Calculated properties

## Nb<sub>2</sub>LiO<sub>5</sub> (Cmcm, no. 63)
r²SCAN results
intraband plasma frequency: 1.89 eV
v<sub>F</sub>,rms: 3.51 ×10⁵ m/s
ρ<sub>0</sub> × λ: 48.6 ×10⁻¹⁶ Ω m²
lowest plasma frequency ω<sub>p</sub>: 0.26 eV
plasma frequency along the direction where it is highest: 3.19 eV
figure of merit ρλ along the optimal transport axis: 17.1 ×10⁻¹⁶ Ω m²

## IrNiTe<sub>4</sub> (P2/m, no. 10)
r2SCAN+rVV10 results
intraband plasma frequency: 3.65 eV
v<sub>F</sub>,rms: 6.16 ×10⁵ m/s
ρ<sub>0</sub> × λ: 24.2 ×10⁻¹⁶ Ω m²
lowest plasma frequency ω<sub>p</sub>: 2.64 eV
plasma frequency along the direction where it is highest: 4.16 eV
figure of merit ρλ along the optimal transport axis: 19.1 ×10⁻¹⁶ Ω m²

## Y<sub>3</sub>La<sub>5</sub> (Pmmm, no. 47)
r²SCAN results
intraband plasma frequency: 2.60 eV
v<sub>F</sub>,rms: 2.77 ×10⁵ m/s
ρ<sub>0</sub> × λ: 22.3 ×10⁻¹⁶ Ω m²
lowest plasma frequency ω<sub>p</sub>: 1.82 eV
plasma frequency along the direction where it is highest: 3.02 eV
figure of merit ρλ along the optimal transport axis: 16.3 ×10⁻¹⁶ Ω m²

## Al<sub>2</sub>Ga<sub>5</sub>Zn (P-1, no. 2)
r²SCAN results
intraband plasma frequency: 10.19 eV
v<sub>F</sub>,rms: 13.9 ×10⁵ m/s
ρ<sub>0</sub> × λ: 6.96 ×10⁻¹⁶ Ω m²
lowest plasma frequency ω<sub>p</sub>: 9.72 eV
plasma frequency along the direction where it is highest: 10.87 eV
figure of merit ρλ along the optimal transport axis: 6.22 ×10⁻¹⁶ Ω m²

## Au<sub>3</sub>RhSc<sub>4</sub> (Pmmm, no. 47)
r²SCAN results
intraband plasma frequency: 5.37 eV
v<sub>F</sub>,rms: 5.68 ×10⁵ m/s
ρ<sub>0</sub> × λ: 10.1 ×10⁻¹⁶ Ω m²
lowest plasma frequency ω<sub>p</sub>: 5.05 eV
plasma frequency along the direction where it is highest: 5.89 eV
figure of merit ρλ along the optimal transport axis: 8.90 ×10⁻¹⁶ Ω m²

## InBa<sub>2</sub>O<sub>4</sub> (I4/mmm, no. 139)
r²SCAN results
intraband plasma frequency: 1.55 eV
v<sub>F</sub>,rms: 2.11 ×10⁵ m/s
ρ<sub>0</sub> × λ: 48.7 ×10⁻¹⁶ Ω m²
lowest plasma frequency ω<sub>p</sub>: 0.89 eV
plasma frequency along the direction where it is highest: 1.80 eV
figure of merit ρλ along the optimal transport axis: 39.6 ×10⁻¹⁶ Ω m²

## ScRuPtIn (F-43m)
r²SCAN results
intraband plasma frequency: 2.81 eV
v<sub>F</sub>,rms: 6.24 ×10⁵ m/s
ρ<sub>0</sub> × λ: 41.8 ×10⁻¹⁶ Ω m²

## L21 AlZnCu<sub>2</sub> (Fm-3m, no. 225)
r²SCAN results
intraband plasma frequency: 8.51 eV
v<sub>F</sub>,rms: 14.2 ×10⁵ m/s
ρ<sub>0</sub> × λ: 9.66 ×10⁻¹⁶ Ω m²

## FeLaC<sub>2</sub> (P4<sub>1</sub>, no. 76)
r²SCAN results
intraband plasma frequency: 0.26 eV
v<sub>F</sub>,rms: 1.29 ×10⁵ m/s
ρ<sub>0</sub> × λ: 987 ×10⁻¹⁶ Ω m²
lowest plasma frequency ω<sub>p</sub>: 0.23 eV
plasma frequency along the direction where it is highest: 0.28 eV
figure of merit ρλ along the optimal transport axis: 917 ×10⁻¹⁶ Ω m²

## Zn<sub>2</sub>AuLa<sub>6</sub> (Fmmm, no. 69)
r²SCAN results
intraband plasma frequency: 3.07 eV
v<sub>F</sub>,rms: 3.57 ×10⁵ m/s
ρ<sub>0</sub> × λ: 20.8 ×10⁻¹⁶ Ω m²
lowest plasma frequency ω<sub>p</sub>: 2.56 eV
plasma frequency along the direction where it is highest: 3.34 eV
figure of merit ρλ along the optimal transport axis: 16.7 ×10⁻¹⁶ Ω m²

## PtPdZr<sub>4</sub> (P4/mcc, no. 124)
r²SCAN results
intraband plasma frequency: 2.37 eV
v<sub>F</sub>,rms: 2.05 ×10⁵ m/s
ρ<sub>0</sub> × λ: 19.8 ×10⁻¹⁶ Ω m²
lowest plasma frequency ω<sub>p</sub>: 2.15 eV
plasma frequency along the direction where it is highest: 2.77 eV
figure of merit ρλ along the optimal transport axis: 16.2 ×10⁻¹⁶ Ω m²

## AuHfSi (C2/m, no. 12)
r²SCAN results
intraband plasma frequency: 3.59 eV
v<sub>F</sub>,rms: 4.93 ×10⁵ m/s
ρ<sub>0</sub> × λ: 20.4 ×10⁻¹⁶ Ω m²
lowest plasma frequency ω<sub>p</sub>: 3.07 eV
plasma frequency along the direction where it is highest: 4.19 eV
figure of merit ρλ along the optimal transport axis: 15.3 ×10⁻¹⁶ Ω m²

## RhGe<sub>4</sub>P<sub>4</sub> (P1, no. 1)
r²SCAN results
intraband plasma frequency: 3.10 eV
v<sub>F</sub>,rms: 4.41 ×10⁵ m/s
ρ<sub>0</sub> × λ: 25.1 ×10⁻¹⁶ Ω m²
lowest plasma frequency ω<sub>p</sub>: 2.61 eV
plasma frequency along the direction where it is highest: 3.57 eV
figure of merit ρλ along the optimal transport axis: 20.8 ×10⁻¹⁶ Ω m²

## InIr<sub>3</sub>B (Pm-3m, no. 221)
r²SCAN results
intraband plasma frequency: 3.96 eV
v<sub>F</sub>,rms: 4.42 ×10⁵ m/s
ρ<sub>0</sub> × λ: 14.2 ×10⁻¹⁶ Ω m²

## RhNiZr<sub>2</sub> (Amm2, no. 38)
r²SCAN results
intraband plasma frequency: 4.05 eV
v<sub>F</sub>,rms: 3.77 ×10⁵ m/s
ρ<sub>0</sub> × λ: 12.2 ×10⁻¹⁶ Ω m²
lowest plasma frequency ω<sub>p</sub>: 3.55 eV
plasma frequency along the direction where it is highest: 4.31 eV
figure of merit ρλ along the optimal transport axis: 10.9 ×10⁻¹⁶ Ω m²

## Cu<sub>11</sub>As<sub>3</sub> (Amm2, no. 38)
r²SCAN results
intraband plasma frequency: 3.76 eV
v<sub>F</sub>,rms: 6.00 ×10⁵ m/s
ρ<sub>0</sub> × λ: 22.5 ×10⁻¹⁶ Ω m²
lowest plasma frequency ω<sub>p</sub>: 2.53 eV
plasma frequency along the direction where it is highest: 5.02 eV
figure of merit ρλ along the optimal transport axis: 14.1 ×10⁻¹⁶ Ω m²